{"compound": "gas-phase dissociative ionization e⁻ + Sn(O)Me → SnO⁺ + CH3 + 2 e⁻", "method": "PBE0-D3(BJ)//ωB97X-D3(BJ)", "remark": "not checked against measurements", "thermochemical threshold Eth(0 K) [eV]": 10.15}
{"compound": "aqueous [TiO(H2PO4)2(H2O)3]", "system": "distorted octahedral, singlet, ligand bound by 2 phosphoryl O, protonated at phosphoryl O ×4; ligand, in any protonation state: phosphate", "method": "ωB97M-V/SMD//B3LYP-D4 with no outer waters", "intrinsic atomic orbital (IAO) charge of the Ti atom [e]": 1.40, "⟨q_IAO(H2PO4)⟩ per ligand [e]": -0.58, "mean IAO partial charge on the H₂O ligands [e]": 0.13, "q_IAO(O_oxo) [e]": -0.63, "q_IAO(most positive H) [e]": 0.450}
{"compound": "a shorted capacitor of polar (Pca21) HfO2 (001) between Mo-ended MoN(0001) electrodes", "system": "8 cation planes thick, NiAs-type MoN strained to fit the film, abrupt single-domain model, polarization counted from cubic fluorite", "method": "RPBE on r2SCAN+rVV10 geometries", "remark": "the same calculation in HSE06 missed its lab check; the electrode is strained by up to 5.7%", "electron barrier Φe at the interface with negative bound polarization charge [eV]": 1.60, "electron injection barrier at the electrode to which the polarization points [eV]": 2.02, "Φp (P pointing away from the interface) [eV]": 3.00, "Schottky barrier for holes ΦBp (P toward the contact) [eV]": 2.57}
{"compound": "monoclinic zirconium oxide", "space_group": "P21/c, no. 14", "system": "complex formed by a fluorine-on-oxygen substitution and a silicon-on-zirconium substitution (FO–SiZr), +1 charge state, on the oxygen site with 3 zirconium neighbors between 2.05 and 2.16 Å", "method": "r2SCAN", "remark": "such values missed their lab check", "initial-state O 1s core-level shift ΔEB with respect to the perfect crystal for the atom at 3.2 Å from the defect centre [eV]": 0.20, "initial-state O 1s core-level shift ΔEB with respect to the perfect crystal for the atom at 3.4 Å from the defect centre [eV]": 0.10, "initial-state O 1s core-level shift ΔEB with respect to the perfect crystal for the atom at 3.7 Å from the defect centre [eV]": 0.05, "O 1s BE(defective) − BE(pristine), initial state only, 2-atom mean for the lower-valued of 2 kinds of site at 3.8 Å from the defect centre [eV]": 0.14, "initial-state O 1s core-level shift (CLS, binding-energy scale) from pristine bulk for one atom in the shell 3.8 Å from the defect center, higher in value of the shell's 2 site classes [eV]": 0.18, "initial-state O 1s core-level shift ΔEB with respect to the perfect crystal for the atom at 4.2 Å from the defect centre [eV]": 0.35}
{"compound": "H interstitial near the Si(001) interface with Si4O5N2", "system": "0.1 Å into Si, measured from interface 1, 1 N bonds (q = +1), 1 Si bonds (q = -1)", "method": "HISS", "remark": "one site in one model; a metastable level in HSE06; the same calculation in HSE06 missed its lab check", "ε(0/-1) − E_VBM, Si [eV]": 1.14}
{"compound": "bare a-InGaZnO4", "system": "surface Ga atom (bonded to 4 O, and to Cl of the adsorbate; 2.1 Å below the adsorbate-free surface's top heavy atom) beside intact adsorbed TiCl4, coverage 0.86 × 10¹⁴ cm⁻²", "method": "r2SCAN on r2SCAN+rVV10 geometries", "remark": "one small patch, and a learned potential made the glass", "ground-state QTAIM charge of Ga [e]": 1.92, "QTAIM charge of Ga in the presence of the core hole, including the hole's charge [e]": 2.28}
{"compound": "gas-phase ligand exchange between HfF4 and SiH2Cl2 to form HfHF3 and SiHCl2F", "method": "PW6B95-D3(BJ)//ωB97X-D3(BJ)", "remark": "not checked against measurements", "298 K enthalpy of the transition structure for elementary step 2 of 2 on the singlet PES relative to infinitely separated reactants [kJ/mol]": 56.7}
{"compound": "hydroxylated (0001) surface of α-quartz SiO2 (geminal silanols, 9.7 OH/nm²)", "system": "ordered monolayer of the silanetriol C4H12O3Si (O-H* + R-Si(OH)3 → O-Si(OH)2R* + H2O, R = butyl), grafting density 3.25 molecules/nm², 2 per simulation cell", "method": "r2SCAN+rVV10 on rev-vdW-DF2 geometries", "remark": "this kind of calculation missed its lab check; such changes were mostly too negative; the silanes aren't cross-linked; includes a rearrangement of the surface", "ΔWF upon coating (vacuum-level offset, band bending not included) [eV]": -0.30}
{"compound": "adsorbed O2 on amorphous HfO2 at an OH coverage of 6.7 groups per nm²", "system": "adsorbed as the whole molecule, 0.84 per square nanometre", "method": "HSE06-D3//r2SCAN+rVV10", "remark": "not checked against measurements; one small patch, and a learned potential made the glass", "adsorption energy (negative if bound) [eV]": -0.21}
{"compound": "dissociative attachment of a free electron to GeClBr (gas phase, products GeCl⁻ and Br)", "method": "r2SCAN-D4//ωB97X-D3(BJ)", "remark": "not checked against measurements", "thermochemical threshold Eth(0 K) [eV]": 2.16}
{"compound": "c-indium sesquioxide", "system": "vanadium-on-indium substitution, In sublattice position coordinated by 6 O atoms, mean separation 2.19 Å, total spin magnetization 0 μB (charge state +2), 1 μB (charge state +1)", "method": "r2SCAN", "remark": "such energies were too low in their lab check", "E_abs for electron photoemission to the conduction band from q = +1 (vertical) [eV]": 1.22}
{"compound": "gaseous Ti(NH2)(NMe2)2⁻", "system": "triplet, anion of: amidobis(dimethylamido)titanium", "method": "B2GP-PLYP-D3(BJ)//ωB97X-D3(BJ)", "remark": "the singlet is spin-contaminated, so the true gap may differ much; a ground state's spin is unsure; the ion is at best metastable", "singlet–triplet splitting ΔEST (singlet minus triplet, no ZPE) [eV]": 0.16}
{"compound": "bare W(110)", "system": "ordered monolayer of the sulfonic acid C8H18O3S (R-SO3H → RSO3* + ½ H2, R = octyl), 4.72 molecules per nm², 1 per cell", "method": "optB88-vdW on rev-vdW-DF2 geometries", "remark": "this kind of calculation missed its lab check; such changes were mostly too negative; noisy by about 0.05 eV", "work function difference (coated minus uncoated) [eV]": -3.42}
{"compound": "rock salt niobium(IV) carbide", "space_group": "Fm-3m, no. 225", "system": "DFT-r2SCAN optimised crystal structure", "method": "r2SCAN + Boltzmann transport with a constant mean free path", "remark": "this method missed its lab check", "ordinary Hall coefficient for ωcτ ≪ 1 at 295 K (RH < 0 for electrons) [×10⁻¹⁰ m³/C]": -0.910}
{"compound": "2H-MoSe2 (P63/mmc) with a substitutional P_Se density of 5.0×10²⁰ cm⁻³ (1.56% of the Se sublattice)", "system": "periodically doped bulk layered solid, neutral dopants, cell held at the pristine r2SCAN+rVV10 size and shape, no spin-orbit interaction", "method": "LAK on r2SCAN+rVV10 geometries", "remark": "not checked against measurements; the mass is rough, as the band is strongly mixed", "doped-to-undoped band velocity ratio at the Fermi surface, corrected for supercell band folding": 0.85}
{"compound": "HF-induced splitting of Si(CH3)2(NH2)-NHSiH3 (SiCN model cluster) at its Si–N bond under aqueous conditions", "system": "3 added explicit waters, c(etchant) = 1 mol/L, along the associative path", "method": "PBE0-D3(BJ)/SMD//B3LYP-D4", "remark": "this method missed its lab check; in ωB97M-V/SMD it lies below a neighboring minimum, so is no barrier from that side", "Gibbs energy ΔG of transition state 2 (transfer of hydrogen) relative to the infinitely separated reactants at 25 °C [kJ/mol]": 20.7}
{"compound": "alpha-gallium(III) nitride", "system": "barium-on-gallium substitution (BaGa)", "method": "HSE06", "remark": "not checked against measurements", "emission linewidth at room temperature for electron capture by the 0 charge state [eV]": 0.50}
{"compound": "alpha-aluminium oxide", "system": "nitrogen-on-oxygen substitution (NO), charge +3, atom: N with 2 O at 1.49 to 1.51 Å and 3 Al at 2.09 to 2.27 Å, part of the defect", "method": "r2SCAN ΔSCF", "remark": "such values missed their lab check", "N 1s core-level binding energy shift relative to substitutional N on the O site in charge state -1 [eV]": 8.89, "initial-state N 1s binding-energy shift with respect to the N_O defect with charge -1 [eV]": 9.15, "N 1s XPS shift due to final-state effects (referenced to nitrogen substituting for oxygen in the -1 charge state) [eV]": -0.26}
{"compound": "diamond cubic elemental silicon", "space_group": "Fd-3m, no. 227", "system": "molybdenum at a substitutional site (MoSi), neutral charge state, spin moment 2 μB, defect density 1×10²⁰ cm⁻³", "method": "PBEsol (partly with r2SCAN force constants) + T-matrix and Boltzmann transport", "remark": "the same calculation in r2SCAN missed its lab check; leaves out scattering by the defect's spin or reorientation; from a small supercell, whose images affect the defect strongly", "κ_lat(200 K) [W/mK]": 82.0, "κ_lat(400 K) [W/mK]": 45.8, "κ_lat(600 K) [W/mK]": 32.5}
{"compound": "Ti–O bond cleavage by HCl in the titanium silicate cluster model Ti(OH)3-OSi(OH)3 in aqueous solution", "system": "3 extra explicit H2O, [preassociated etchant] = 1 M, via initial coordination of the entering group to the metal", "method": "r2SCAN-D4/SMD//B3LYP-D4", "remark": "this method missed its lab check; includes the metal's uptake of water; the metal may hold too few waters; forms with a further bridge, which can be much lower, were left out", "complexation free energy at 25 °C (reactant complex minus separated reactants) [kJ/mol]": -18.0, "free energy of the Ti–Cl bond-forming transition state TS1 relative to the isolated reactants at 25 °C [kJ/mol]": -11.7, "free-energy difference at 25 °C (first intermediate, with the bond intact and a non-water entering group attached to the metal, minus separated reactants) [kJ/mol]": -18.2, "Gibbs energy ΔG of transition state 2 (transfer of hydrogen) relative to the infinitely separated reactants at 25 °C [kJ/mol]": 5.8, "ΔG(separated reactants → Int2) at 25 °C, with the bond still intact and a new ligand other than water on the metal [kJ/mol]": 5.7, "G(TS3, Ti-O breaking) − ΣG(isolated reactants) at 25 °C [kJ/mol]": 15.9}
{"compound": "SiH4 adsorbed on Si0.5Ge0.5(100)-(2×1), with one Cl on each dimer atom", "system": "coverage 0.82 per nm², intact", "method": "rev-vdW-DF2//r2SCAN+rVV10", "remark": "not checked against measurements; one random arrangement of the alloy", "adsorption energy (negative if bound) [eV]": -0.13}
{"compound": "Rh (metallic rhodium)", "space_group": "Fm-3m, no. 225", "system": "Al solute substituting for Rh at the 60° dislocation with Burgers vector 1/2⟨110⟩, Burgers vector b = 1/2⟨110⟩, ξ = ⟨110⟩, glide on (111), linear defect density of 1 per 8.0 Å", "method": "PBEsol", "nearest-neighbor distance of Al in the bulk [Å]": 2.65, "Lowdin charge of Al, bulk [e]": -0.46}
{"compound": "H at an interstitial site in amorphous In-Ga-Zn oxide (In:Ga:Zn = 1:1:4 at. ratio)", "system": "averaged across sites, EF at the CBM, relative to half the H2 energy", "method": "HSE06", "remark": "a learned potential made the glass; not checked against measurements", "ΔEf (charge +1) [eV]": -0.64, "formation energy E_f of the -1 charge state (-1 state restricted to the hydride) [eV]": 0.97}
{"compound": "Cu", "space_group": "Fm-3m", "system": "Ag on Cu's site at the intrinsic stacking fault on (111)", "method": "r2SCAN", "remark": "not checked against measurements", "E_seg at the site nearest the fault plane, negative for binding [eV]": -0.016}